Task: estimate the r2SCAN meta-GGA result for a dilute Ag solute in Ti2CN [P4/mmm].
Answer: heat of solution of Ag 4.96 eV, heat of solution of Ag at saturation 4.96 eV and change of volume by one atom of Ag 6.4 Å³

Task: estimate the r2SCAN meta-GGA result for a dilute Ag solute in GaTa3C [Cmcm].
Answer: heat of solution of Ag 1.78 eV, heat of solution of Ag at saturation 1.78 eV and change of volume by one atom of Ag 3.8 Å³